With HSE06@PBE, we obtain for ZnCd3S4 [P-43m] a theoretical electronic band gap of 2.29 eV. Calculations on MgZn2S3 [R3m, no. 160] with PBEsol yield an a-axis lattice constant of 3.851 Å, a c-axis length of 28.45 Å, a crystallographic density Dx of 3.426 g cm⁻³, a mean nearest-neighbour distance of 2.339 Å and a min. internuclear distance of 2.320 Å. Calculations on ordered Cs0.5Rb0.5NiCl3 [P-6m2, no. 187] with rVV10+U yield a largest local magnetic moment (spin contribution) of 1.648 Bohr magnetons. With LDA, we obtain for the neutral point defect V_{Si} (next to 2 Mo, 5 Si and 3 W) in NbW2MoSi8 [P2/m, no. 10] (24-atom supercell) a D(E) averaged from about 0.4 eV below to about 0.4 eV above EF of 0.376 states/eV per atom. With LDA, we obtain for the point defect Mn_{Ru} in ReRuB4 [P-6m2, no. 187] (1/4 substitution) a D(E) averaged from about 0.4 eV below to about 0.4 eV above EF of 0.213 states/eV per atom. With PBE+D3(BJ), we obtain for ordered W0.75Mo0.25S0.5Se1.5 [P3m1, no. 156] an a-axis lattice constant of 3.247 Å and a c-axis length of 25.22 Å. Calculations on Mo3InTe3 [P63/m] with r²SCAN yield a lowest optical-branch frequency at the BZ center (negative for an imaginary mode) of 25.89 cm^-1. Calculations on an AgCuCl2(11-20) slab [P3m1, no. 156] (5.9-Å-thick slab) with PBEsol yield a conduction band minimum below the vacuum level of 4.12 eV.